A nearest-neighbor Be_i–Cd_Ga pair in alpha-GaN (charge +1, C1 but nearly Cs symmetry, local vibrational mode: the highest of 7, mainly a stretch of N-Be) was studied in DFT-r2SCAN, where its share of the mode's kinetic energy (on the defect's Be) equals 0.70, its share of the mode's kinetic energy (on an N 1.60 Å from the defect's Be) equals 0.25 and its angle of the motion from the c axis (for the defect's Be) equals 89 degrees.